Calculated properties

Crystal & Space group & System & Functional & Remark & Isotropic ¹⁷⁷Hf hyperfine coupling a [MHz] & Axial ¹⁷⁷Hf hyperfine coupling b (A∥ = a + 2b) [MHz] \\
\hline
monoclinic HfO2 & P21/c & Pd on Hf's site, charge +1, spin 1/2, about C1 symmetry, nucleus: Hf with 7 O at 2.04 to 2.32 Å, 2.32 Å from the atom with the most spin & r2SCAN on HSE06 geometries & hardly checked against measurements for such a metal; the isotropic part lacks core polarization & -12.2 & -0.57 \\